DFT results

Si(100)-2×1:H, with a single H on every dimer atom, SiH3Cl adsorbed, A = 1.18 nm² per cell by transition-state theory on optB88-vdW//r2SCAN+rVV10 (remark: not checked against measurements) => log10 of the molecular desorption rate constant in s⁻¹ at 150 °C 12.5